Computed values

SiCl2N(C(CH3)(NCH3))(CH3) adsorbed on Ni/Si-terminated NiSi(010) (axes b < a < c) by rev-vdW-DF2 => net Bader charge on the adsorbate -1.38 e, work function change on adsorption (one adsorbate per 1.16 nm²) -0.32 eV, highest harmonic wavenumber of the adsorbate 3040 cm-1
the hcp Ru(0001) / 1 atomic plane of bcc Mo(110) / hcp Ru(0001) junction, listed from the bottom up, matched at 15:14:15 surface cells, strained by up to 1.8%, each crystal's close-packed rows turned from the last one's by 11° then 11° by r2SCAN meta-GGA (remark: an idealized interface; a layer is distorted or partly rebuilt) => interlayer spacing (between the Mo and the upper Ru) 2.22 Å, shortest Mo-Ru distance (between the Mo and the upper Ru) 2.66 Å
amorphous InGaZnO4, In atom (bonded to 6 O; 2.91 Å from the defect) at interstitial H (charge -1; as a hydroxyl; nearest metals Ga at 2.5 Å, In at 2.7 Å, In at 2.9 Å, In at 2.9 Å and Zn at 3.0 Å) by HSE06 on r2SCAN geometries (remark: such values missed their lab check, which had only other elements; a learned potential made the glass; it may ionize in a larger cell; metals trap two of the electrons, and in HSE06 such forms are almost never as stable as charge +1; includes a lasting rearrangement of the glass) => quadrupole coupling C_Q of ¹¹⁵In 320 MHz
densified form of amorphous SiO2, one CH4 molecule by transition-state theory on r2SCAN+rVV10 (remark: not checked against measurements; the glass is a bond-switching model; uncertain by an order of magnitude or more; a real film may be far more permeable) => log10 of the permeability in mol/(m s Pa) (dilute gas, 25 °C, median over 5 cells) -62.3, log10 of the permeability in mol/(m s Pa) (dilute gas, 200 °C, median over 5 cells) -45.2, log10 of the permeability in mol/(m s Pa) (dilute gas, 400 °C, median over 5 cells) -36.4, log10 of the permeability in mol/(m s Pa) (dilute gas, 900 °C, median over 5 cells) -27.5